Simulation summary

With RPBE on r2SCAN geometries, we obtain for an In dopant on a Si site in hexagonal NbSi2 in P6222, no. 180 (remark: not checked against measurements) a solution energy (against bulk In and bulk Si) of 1.93 eV.

Calculations on a surface Mo atom (bonded to H and 10 Mo, and to C of the adsorbate; level with the adsorbate-free surface's top heavy atom) beside intact adsorbed CH2 on clean Mo(110) surface (coverage 0.89 per nm²) with r2SCAN on r2SCAN+rVV10 geometries yield a Bader charge of Mo (ground state) of 0.20 e and a Bader charge of Mo (with the core hole, counting its charge) of -0.24 e.